tetragonal WFePt2 [I4/mmm] by MACE-MPA-0 (machine-learned potential) => elastic stiffness c44 170.7 GPa, Poisson's ratio (Voigt–Reuss–Hill average) 0.288, vL (polycrystal) 5.124 km s⁻¹, transverse sound velocity vt of the polycrystalline aggregate 2.797 km s⁻¹, Debye characteristic temperature from elastic data 379.9 K
rhombohedral AgSnBi [R-3m] by MACE-MPA-0 (machine-learned potential) => elastic stiffness c44 16.59 GPa, Poisson's ratio (Voigt–Reuss–Hill average) 0.378, vL (polycrystal) 2.191 km s⁻¹, transverse sound velocity vt of the polycrystalline aggregate 0.972 km s⁻¹, Debye characteristic temperature from elastic data 104.9 K
tetragonal LaPtGa3 [I4mm] by MACE-MPA-0 (machine-learned potential) => elastic stiffness c44 42.27 GPa, Poisson's ratio (Voigt–Reuss–Hill average) 0.313, vL (polycrystal) 3.865 km s⁻¹, transverse sound velocity vt of the polycrystalline aggregate 2.015 km s⁻¹, Debye characteristic temperature from elastic data 245.2 K
tetragonal In4GaAs4Sb [I-4m2] by DFT-PBEsol => elastic stiffness c44 33.55 GPa, Poisson's ratio (Voigt–Reuss–Hill average) 0.294, Vickers hardness predicted by an empirical model 3.902 GPa, vL (polycrystal) 3.983 km s⁻¹, transverse sound velocity vt of the polycrystalline aggregate 2.151 km s⁻¹, Debye characteristic temperature from elastic data 234.7 K